DFT results

Q: What does DD-r²SCAN give for S on Si's site next to S on Si's site in diamond cubic Si in Fd-3m (net spin 0 μB at charge +2 and 1 μB at charge +1) (remark: such barriers missed their lab check, and real ones can be far lower)?
A: The Marcus capture barrier (electron capture at charge +2) is 1.78 eV.

Q: What does DD-r²SCAN give for a complex of a substitutional C impurity at the Si site and an O-site vacancy in alpha-quartz SiO2 (overall spin moment 0 μB when the defect charge is +2, 1 μB when it is +1, metastable arrangement when it is +1) (remark: one charge is never the lowest (negative U); an unsure charge correction; other motions may carry the capture; such barriers missed their lab check, and real ones can be far lower)?
A: The Marcus capture barrier (electron capture at charge +2) is 0.40 eV.

Q: What does HISS give for Au on Mg's site in MgO in Fm-3m (net spin 2 μB at charge +1 and 1 μB at charge 0) (remark: the spin is unsure; the carrier changes its orbital on the way; such barriers missed their lab check, and real ones can be far lower)?
A: The Marcus capture barrier (electron capture at charge +1) is 2.08 eV, the classical capture barrier from the configuration-coordinate curves (hole capture at charge 0) is 0.55 eV and the Marcus capture barrier (hole capture at charge 0) is 0.40 eV.

Task: estimate the HSE06 hybrid DFT result for a substitutional Cr impurity at the La site in hexagonal La2O3 (total spin moment of 1 μB in the +4 charge state and 0 μB in the +3 charge state) (remark: an unsure charge correction; the host also self-traps holes; from an extrapolated curve; such barriers missed their lab check, and real ones can be far lower).
Answer: Marcus capture barrier (hole capture at charge +3) 0.12 eV

Task: estimate the HISS result for a substitutional Te impurity at the O site in c-In2O3 (overall spin moment 1 μB when the defect charge is +3, 0 μB when it is +2, metastable arrangement when it is +2) (remark: it has rearranged away from the named sites; one charge is never the lowest (negative U); such barriers missed their lab check, and real ones can be far lower).
Answer: Marcus capture barrier (electron capture at charge +3) 0.01 eV

Q: What does HSE06 hybrid DFT give for a substitutional Bi impurity at the Ga site in monoclinic Ga2O3 (at the Ga site with 6 O neighbors (average distance 2.00 Å), spin moment 1 μB in the +1 charge state and 0 μB in the 0 charge state) (remark: such barriers missed their lab check, and real ones can be far lower)?
A: The Marcus capture barrier (electron capture at charge +1) is 0.33 eV.

Task: estimate the r2SCAN meta-GGA result for a substitutional Bi impurity at the Ti site in anatase TiO2 (total spin moment of 1 μB in the 0 charge state and 0 μB in the -1 charge state) (remark: one charge is never the lowest (negative U); such barriers missed their lab check, and real ones can be far lower).
Answer: Marcus capture barrier (electron capture at charge 0) 0.00 eV

Q: What does HSE06 hybrid DFT give for a substitutional Sr impurity at the Hf site in ordered Hf0.5Zr0.5O2 in Pc (total spin moment of 1 μB in the -1 charge state and 0 μB in the -2 charge state) (remark: one charge is never the lowest (negative U); from an extrapolated curve; such barriers missed their lab check, and real ones can be far lower)?
A: The Marcus capture barrier (electron capture at charge -1) is 1.70 eV.

Task: estimate the HSE06 hybrid DFT result for a complex of a substitutional C impurity at the O site and an O-site vacancy in monoclinic HfO2 in P2_1/c (4-fold Hf-coordinated O site (mean distance 2.20 Å) and 3-fold Hf-coordinated O site (mean distance 2.08 Å), total magnetic moment 0 μB for q = +2 and 1 μB for q = +1, metastable configuration for q = +1) (remark: it has rearranged away from the named sites; one charge is never the lowest (negative U); one vibration describes it poorly; such barriers missed their lab check, and real ones can be far lower).
Answer: Marcus capture barrier (electron capture at charge +2) 0.00 eV

Task: estimate the r2SCAN meta-GGA result for a complex of a substitutional Mg impurity at the Ga site and a Ga-site vacancy in GaN (total spin moment of 2 μB in the -2 charge state and 1 μB in the -3 charge state) (remark: the pair isn't bound at some charges; such barriers missed their lab check, and real ones can be far lower).
Answer: Marcus capture barrier (electron capture at charge -2) 0.03 eV and Marcus capture barrier (hole capture at charge -3) 0.94 eV

Q: What does HISS give for a substitutional Os impurity at the Ga site in GaP (total spin moment of 1 μB in the 0 charge state and 2 μB in the -1 charge state) (remark: the spin is unsure; such barriers missed their lab check, and real ones can be far lower)?
A: The Marcus capture barrier (electron capture at charge 0) is 0.58 eV.

Q: What does r2SCAN meta-GGA give for a Si interstitial in 3C-SiC (total spin moment of 1 μB in the +3 charge state and 2 μB in the +2 charge state) (remark: the spin is unsure; depends on the cell's size; such barriers missed their lab check, and real ones can be far lower)?
A: The Marcus capture barrier (electron capture at charge +3) is 0.23 eV.

Q: What does HISS give for an O interstitial in cubic Y2O3 in Ia-3 (total spin moment of 0 μB in the +2 charge state and 1 μB in the +1 charge state) (remark: other motions may carry the capture; the carrier changes its orbital on the way; one vibration describes it poorly; from an extrapolated curve; such barriers missed their lab check, and real ones can be far lower)?
A: The Marcus capture barrier (electron capture at charge +2) is 0.18 eV.

Q: What does HISS give for a substitutional Pt impurity at the Al site in AlN (total spin moment of 2 μB in the +1 charge state and 3 μB in the 0 charge state) (remark: such barriers missed their lab check, and real ones can be far lower)?
A: The Marcus capture barrier (hole capture at charge 0) is 0.30 eV.

Q: What does HISS give for a substitutional Mg dopant in diamond (C) (total spin moment of 3 μB in the +1 charge state and 2 μB in the 0 charge state) (remark: such barriers missed their lab check, and real ones can be far lower)?
A: The Marcus capture barrier (hole capture at charge 0) is 2.36 eV.

Task: estimate the DD-r²SCAN result for Pd on Ge's site in rutile GeO2 in P42/mnm (net spin 0 μB at charge 0 and 1 μB at charge -1) (remark: such barriers missed their lab check, and real ones can be far lower).
Answer: Marcus capture barrier (electron capture at charge 0) 0.07 eV, classical capture barrier from the configuration-coordinate curves (hole capture at charge -1) 1.28 eV and Marcus capture barrier (hole capture at charge -1) 1.02 eV

Task: estimate the HSE06 hybrid DFT result for an In-on-P antisite defect in InP (total spin moment of 3 μB in the +1 charge state and 2 μB in the 0 charge state) (remark: such barriers missed their lab check, and real ones can be far lower).
Answer: Marcus capture barrier (electron capture at charge +1) 0.15 eV, classical capture barrier from the configuration-coordinate curves (hole capture at charge 0) 0.24 eV and Marcus capture barrier (hole capture at charge 0) 0.16 eV

Q: What does HSE06 hybrid DFT give for Se on Zn's site in zinc-blende ZnSe in F-43m (net spin 1 μB at charge +1 and 0 μB at charge 0) (remark: such barriers missed their lab check, and real ones can be far lower)?
A: The Marcus capture barrier (electron capture at charge +1) is 1.07 eV, the classical capture barrier from the configuration-coordinate curves (hole capture at charge 0) is 0.08 eV and the Marcus capture barrier (hole capture at charge 0) is 0.00 eV.

Q: What does HSE06 hybrid DFT give for a substitutional Pd impurity at the Zr site in monoclinic ZrO2 (overall spin moment 2 μB when the defect charge is +2, 1 μB when it is +1, metastable arrangement when it is +1) (remark: the same atoms are lower as another defect; the host also self-traps holes; from an extrapolated curve; such barriers missed their lab check, and real ones can be far lower)?
A: The Marcus capture barrier (hole capture at charge +1) is 0.07 eV.

Task: estimate the DD-r²SCAN result for a complex of a substitutional Si impurity at the Al site and a H interstitial in corundum (Al2O3) (total spin moment of 0 μB in the +2 charge state and 1 μB in the +1 charge state) (remark: it has rearranged away from the named sites; one charge is never the lowest (negative U); the pair isn't bound at some charges; other motions may carry the capture; one vibration describes it poorly; from an extrapolated curve; such barriers missed their lab check, and real ones can be far lower).
Answer: Marcus capture barrier (hole capture at charge +1) 0.27 eV

Task: estimate the HSE06 hybrid DFT result for a substitutional Co impurity at the Hf site in hafnon (HfSiO4) (total spin moment of 3 μB in the -2 charge state and 2 μB in the -3 charge state) (remark: from an extrapolated curve; such barriers missed their lab check, and real ones can be far lower).
Answer: Marcus capture barrier (electron capture at charge -2) 0.23 eV

Q: What does r2SCAN meta-GGA give for a substitutional vanadium impurity at the Zn site in sphalerite (ZnS) (total spin moment of 2 μB in the +1 charge state and 3 μB in the 0 charge state) (remark: such barriers missed their lab check, and real ones can be far lower)?
A: The Marcus capture barrier (electron capture at charge +1) is 0.35 eV, the classical capture barrier from the configuration-coordinate curves (hole capture at charge 0) is 0.71 eV and the Marcus capture barrier (hole capture at charge 0) is 0.66 eV.